Computed values

[r2SCAN+rVV10] Au2CuRbS2 (C2/m): electron effective mass for density of states calculations = 0.54 mₑ, effective conduction band density of states (300 K) = 1e+19 cm⁻³, energy offset of the second conduction band from the first = 1.08 eV, effective mass (holes) = 0.53 mₑ, hole DOS effective mass = 0.55 mₑ, effective density of states in the valence band at 300 K = 1e+19 cm⁻³
[r2SCAN meta-GGA] murchisite (Cr5S6): CIELAB lightness L* = 61, a* coordinate in CIELAB color space = 1, yellowness (b*) = 2, chroma C* = 2
[r2SCAN meta-GGA] Ti4Zn3 (P6/mmm): CIELAB lightness L* = 80, a* coordinate in CIELAB color space = -2, yellowness (b*) = 7, chroma C* = 7
[r2SCAN meta-GGA] BiFeSe (P21/c): calculated fundamental gap including spin–orbit effects = 0.00 eV
[r2SCAN+U] MnO6Ra2Ta (I4/mmm): avg. Bader charge (Ra) = 1.62 e, avg. Bader charge (Mn) = 1.82 e, avg. Bader charge (Ta) = 2.94 e, avg. Bader charge (O) = -1.34 e
[r2SCAN meta-GGA] AuHf4Ir (P4/mmm): Hf 5d partial density of states at the Fermi level per eV per Hf atom = 0.40, Ir 5d partial density of states at the Fermi level per eV per Ir atom = 0.64, Au 5d partial density of states at the Fermi level per eV per Au atom = 0.076
[r2SCAN+rVV10] Sb5Se (Imm2): unscreened plasma frequency = 5.75 eV, Fermi-surface rms average of v_F = 9.26 ×10⁵ m/s, ρ·λ = 14.6 ×10⁻¹⁶ Ω m², smallest principal plasma frequency = 2.58 eV, maximum plasma frequency = 6.97 eV, ρλ along the most favorable axis = 10.1 ×10⁻¹⁶ Ω m²
[r2SCAN meta-GGA] Pr2SmN3 (P-3m1): splitting of the top two valence bands = 0.00 eV
[r2SCAN meta-GGA] AlPt6Y2 (C2/m): bulk modulus B = 168 GPa
[r2SCAN+U+rVV10] Cl3IMn (P21/c): avg. Bader charge (Mn) = 1.56 e, avg. Bader charge (I) = 0.21 e, avg. Bader charge (Cl) = -0.59 e
[r2SCAN meta-GGA] Eu3Pb13Rh4 (Pm-3n): on-site magnetic moment m_Rh = -0.02 Bohr magnetons
[r2SCAN+rVV10] AgBr4Cd (P2/m): CBM effective mass = 4.90 mₑ
[HSE06 hybrid DFT] BaCl4Mn (I41/amd): calculated band gap E_g = 5.83 eV
[r2SCAN meta-GGA] La3Ni7Ag2 (R-3m): imaginary part of the dielectric constant due to interband transitions at 0.5 eV = 64, imaginary part of the dielectric constant due to interband transitions at 0.75 eV = 52, imaginary part of the dielectric constant due to interband transitions at 1 eV = 48, imaginary part of the dielectric constant due to interband transitions at 1.25 eV = 41, imaginary part of the dielectric constant due to interband transitions at 1.5 eV = 31, imaginary part of the dielectric constant due to interband transitions at 2 eV = 21
[r2SCAN meta-GGA] DyCu2Si2 (I4/mmm): CIELAB lightness L* = 75, a* coordinate in CIELAB color space = 6, yellowness (b*) = 1, chroma C* = 6
[r2SCAN meta-GGA] YInTeO6 (P-31c): Bader volume averaged over Y sites = 13.0 Å3, Bader volume averaged over In sites = 11.6 Å3, Bader volume averaged over Te sites = 8.4 Å3, Bader volume averaged over O sites = 14.2 Å3